DFT results

Within SevenNet-0 (machine-learned potential), the (010) surface of Mg3CdO4 in C2/m (7.7 Å film) is found to have a surface energy γ of 1.72 J m⁻².

The (11-20) surface of MoRu in P-6m2 (8.2 Å film) was studied in r2SCAN+SOC (remark: doubtful: it includes the strain energy of another functional's geometry), where its surface energy γ equals 2.72 J m⁻².

The (11-20) surface of AgAl in P-6m2 (4.4 Å film) was studied in PBE, where its surface energy γ equals 0.96 J m⁻².

Within MACE-MPA-0 (machine-learned potential), the tetragonal C$_2$TaTi (110) surface in P4/mmm, tetragonal (11.0 Å film) is found to have a surface energy γ of 2.01 J m⁻².

The (100) surface of marcasite-type RuAs2 in Pnnm (8.1 Å film) was studied in PBE, where its surface energy γ equals 1.92 J m⁻².

The (110) surface of CoNiCdGe in P4mm (8.0 Å film) was studied in LDA (remark: doubtful: it includes the strain energy of another functional's geometry), where its surface energy γ equals 1.41 J m⁻².

the monoclinic Mo$_2$Nb$_2$W$_3$ (100) surface in C2/m, monoclinic (9.9 Å film) was studied in PET-OMat-S (machine-learned potential), where its surface energy γ equals 2.95 J m⁻².

the trigonal C$_2$NNbZr$_2$ (10-10) surface in P-3m1, trigonal (11.2 Å film) was studied in r2SCAN+SOC (remark: doubtful: it includes the strain energy of another functional's geometry), where its surface energy γ equals 3.47 J m⁻².

In the lab, In (I4/mmm) shows a mean surface energy of 0.63 J/m² (generally measured just below the melting point). The (10-10) surface of In in P63/mmc (11.6 Å film) was studied in PBEsol, where its surface energy γ equals 0.40 J m⁻².

Within PBEsol, the CrSi2-type tantalum digermanide (0001) surface (9.0 Å film) is found to have a surface energy γ of 2.06 J m⁻².

Within PBE, the hexagonal CoGeMn (11-20) surface in P6$_3$/mmc, hexagonal (4.1 Å film) is found to have a surface energy γ of 1.51 J m⁻².

Within rigid-ion Morse (force field), the orthorhombic Mg$_2$O$_3$Zn (010) surface in Immm, orthorhombic (6.4 Å film) is found to have a surface energy γ of 1.07 J m⁻².

the trigonal CrN$_3$Ti$_2$ (10-10) surface in P-3m1, trigonal (7.7 Å film) was studied in PBEsol, where its surface energy γ equals 2.80 J m⁻².

The (001) surface of Ta2NbSi6 in C222 (13.1 Å film) was studied in r2SCAN, where its surface energy γ equals 2.55 J m⁻².

Within PBEsol, the tetragonal AuBi$_2$CuFe$_2$ (001) surface in P-4m2, tetragonal (7.6 Å film) (remark: doubtful: it includes the strain energy of another functional's geometry) is found to have a surface energy γ of 0.63 J m⁻².

the orthorhombic HfNZr (100) surface in Pmn2$_1$, orthorhombic (4.9 Å film) was studied in PET-OMAD-S (machine-learned potential), where its surface energy γ equals 2.27 J m⁻².

Within LDA, the β-gallium(III) oxide (100) surface (17.9 Å film) (remark: doubtful: it includes the strain energy of another functional's geometry) is found to have a surface energy γ of 0.81 J m⁻².

A (110) slab of carobbiite (potassium fluoride) (16.9 Å film) was studied in PBEsol, where its surface energy γ equals 0.43 J m⁻².

Within PBE, the hexagonal NiPdSi (10-10) surface in P-62m, hexagonal (5.3 Å film) is found to have a surface energy γ of 1.71 J m⁻².

Within PBE, the (001) surface of YNbO4 in P21 (5.3 Å film) (remark: doubtful: it includes the strain energy of another functional's geometry) is found to have a surface energy γ of 1.72 J m⁻².

The (010) surface of In2GaAlN4 in Cm (5.0 Å film) was studied in PBE, where its surface energy γ equals 1.50 J m⁻².

The (001) surface of K3SbS4 in I-43m (15.3 Å film) was studied in PW91 (remark: doubtful: it includes the strain energy of another functional's geometry), where its surface energy γ equals 0.27 J m⁻².

In the lab, the (110) surface of GaAs (F-43m) shows a surface energy of 0.86 J/m² (zinc-blende, (110) face). A (110) slab of GaAs (gallium arsenide) (16.3 Å film) was studied in SevenNet-l3i5 (machine-learned potential), where its surface energy γ equals 0.54 J m⁻².

Within MACE-MPA-0 (machine-learned potential), the (110) surface of HfZrZn in I4mm (4.5 Å film) is found to have a surface energy γ of 1.50 J m⁻².

Within SevenNet-0 (machine-learned potential), the monoclinic AgAl$_3$ (010) surface in C2/m, monoclinic (5.9 Å film) is found to have a surface energy γ of 0.65 J m⁻².

Within MACE-MPA-0 (machine-learned potential), the (100) surface of GeTe in Pnma (12.0 Å film) is found to have a surface energy γ of 0.10 J m⁻².

Within EAM (force field), the (110) surface of PtPd in I41/amd (5.6 Å film) is found to have a surface energy γ of 2.17 J m⁻².

Within WC, the tetragonal HfN$_3$Zr$_2$ (001) surface in I4/mmm, tetragonal (6.9 Å film) (remark: doubtful: it includes the strain energy of another functional's geometry) is found to have a surface energy γ of 1.69 J m⁻².

The (001) surface of SrCuO2 in Cmcm (6.0 Å film) was studied in PBE, where its surface energy γ equals 0.88 J m⁻².

the orthorhombic AgAu$_2$CuSn$_2$ (100) surface in Immm, orthorhombic (8.0 Å film) was studied in PET-OMat-S (machine-learned potential), where its surface energy γ equals 0.67 J m⁻².

Within LDA, the (100) surface of VNbSe4 in Cmmm (8.7 Å film) (remark: doubtful: it includes the strain energy of another functional's geometry) is found to have a surface energy γ of 0.54 J m⁻².

Within PBE, the tetragonal InN$_2$Sc (110) surface in P4/mmm, tetragonal (11.5 Å film) is found to have a surface energy γ of 0.87 J m⁻².